Simulation summary

DFT (r2SCAN) predicts that Ti3Ir3Al2 (No. 123) has a cell volume per atom of 15.0 A^3/atom.
r2SCAN+rVV10, against HSE06's band edges predicts that hydrogen in an interstitial position (H_i) in Ag2MgGeSe4 (No. 7) has a donor ionization energy ΔE_D from the conduction band edge of 0.40 eV, an acceptor transition level relative to the valence band maximum of 1.33 eV, a deepest defect energy level (above the VBM or below the CBM, whichever is closer) of 0.40 eV and a formation energy of H_i⁺ at the VBM of 0.54 eV.
DFT (r2SCAN) gives ZnInAsSe (R3m) an incompressibility of 59 GPa.
DFT (r2SCAN) gives ZrIrSn (No. 189) an elongation of the Wulff shape of 1, a particle flatness (Wulff model) of 1.2, a fraction of the Wulff shape covered by the predominant {hkl} family of 61 %, a weighted surface energy of the Wulff shape of 1.483 J/m^2, a formation energy of a 5 nm nanoparticle of -0.587 eV per atom and an equilibrium crystal shape (ECS) sphericity Ψ of 0.94.
r2SCAN+rVV10 gives Sc3OsC4 (No. 71) an incompressibility of 208 GPa.
DFT (r2SCAN) gives MgSi12O24 (P1) (no spin) a formation energy of -2.87 eV per atom.
DFT (r2SCAN) predicts that Mg2Co5B4 (No. 69) has a density ρ of 5.74 g/cc, a signed distance to the hull of all other phases (positive above) of 33 meV per atom, an E_coh of 4.90 eV per atom and a N(E_F) of 0.23 per eV per atom.
r2SCAN+rVV10 gives Cu2InSe3 (No. 9) a formation energy of -0.43 eV per atom.
DFT (r2SCAN) predicts that La5Bi2O12 (No. 12) has an elongation of the Wulff shape of 1.25, a particle flatness (Wulff model) of 1.181, a fraction of the Wulff shape covered by the predominant {hkl} family of 22 %, a weighted surface energy of the Wulff shape of 0.61 J/m^2, a formation energy of a 5 nm nanoparticle of -2.711 eV per atom and an equilibrium crystal shape (ECS) sphericity Ψ of 0.92.
DFT (r2SCAN) predicts that the (001) facet of Sr2(O2)F2 (No. 12) has a valence band maximum below the vacuum level of 4.86 eV.
r2SCAN+rVV10 gives the (021) surface of InSb15Br48 (Cm) a surface energy of 0.18 J/m^2.
r2SCAN+rVV10 gives IrNb9Se20 (No. 2) an incompressibility of 38 GPa.
DFT (r2SCAN) predicts that the (010) surface of Sc4V23NiGe24 (C2) has a surface energy of 1.66 J/m^2.
DFT (r2SCAN) predicts that MnCu8 (I4/mmm) has a theoretical band gap of 0.00 eV.
DFT (r2SCAN) gives LaNiO3 (No. 62) a magnetic moment of 0.20 μB/atom.
DD-r2SCANH with spin-orbit coupling gives NaAlSe2 (No. 140) a minimum direct energy gap less the fundamental gap with the dielectric-dependent hybrid DD-r²SCANH of 0.16 eV.
DFT (PBEsol) gives TbPd5Ge (No. 123) a modulus of rigidity (G) of 62 GPa and a Young's modulus E of 164 GPa.
hybrid DFT (HSE06) gives Ga2GeI8 (C2/m) a theoretical band gap of 2.74 eV.
hybrid DFT (HSE06) gives lithium metathiogermanate (No. 36) a theoretical minimum direct band gap of 3.76 eV.
DFT (r2SCAN) predicts that the (013) surface of Na2CuTaSe4 (Fddd) (remark: perhaps lowered by a distortion) has a surface energy of 0.11 J/m^2.
r2SCAN+U (on a learned potential's structures, which DFT didn't relax again where its forces were small, with any size correction from that potential's own relaxations) gives manganese orthosilicate olivine a 3D migration barrier of interstitial H of 0.935 eV.
r2SCAN, against HSE06's band edges predicts that interstitial Ni in InGa3O6 (P-1) has a donor ionization energy ΔE_D from the conduction band edge of 0.25 eV and a deepest defect energy level (above the VBM or below the CBM, whichever is closer) of 1.73 eV.
hybrid DFT (HSE06) gives CaLaGa3O7 (Cmm2) a theoretical minimum direct band gap of 5.02 eV.
r2SCAN+U gives K2MoF5 (No. 15) a formation energy of -2.97 eV per atom.
DFT (r2SCAN) gives Cr2Si2O7 (No. 12) a formation energy of -2.66 eV per atom.
DFT (r2SCAN) gives CuC2H4SI (P4/n) an ε_∞ (r2SCAN) of 3.89.
the study of a defect (r2SCAN+rVV10, against HSE06's band edges) gives hydrogen in an interstitial position (H_i) in Ag2MgSiTe4 (No. 82) an E_f(defect) at E_F = (E_V + E_C)/2 for the most favorable chemical potentials of 1.57 eV.
DFT (r2SCAN) gives LaIrIn4 (Pmma) a weighted surface energy of the Wulff shape of 0.86 J/m^2, a fraction of the Wulff shape covered by the predominant {hkl} family of 49 %, a particle flatness (Wulff model) of 1.005, an elongation of the Wulff shape of 1, an equilibrium crystal shape (ECS) sphericity Ψ of 0.95 and a formation energy of a 5 nm nanoparticle of -0.385 eV per atom.
r2SCAN, from the Fermi surface gives ZrFeCo (No. 74) a ⟨ω_p⟩ of 3.49 eV.
the study of a defect (r2SCAN, against HSE06's band edges) predicts that interstitial Cu in Al2Si2O7 (C2/c) has an E_f(defect) at E_F = (E_V + E_C)/2 for the most favorable chemical potentials of 2.42 eV and an interstitial E_f at E_F = E_g/2 (elemental chemical potential) of 2.42 eV.
DFT (r2SCAN) predicts that YMn2Ga5 (I4/mmm) has a magnetic moment of 0.00 μB/atom.
DFT (r2SCAN) predicts that copper in an interstitial position (Cu_i) in thortveitite-type scandium pyrogermanate has a binding energy of a single interstitial Cu atom of -3.66 eV, a ΔV on adding one Cu atom of -4.4 Å³ and a Cu-induced change in net cell magnetic moment (one atom added) of 1 μ_B.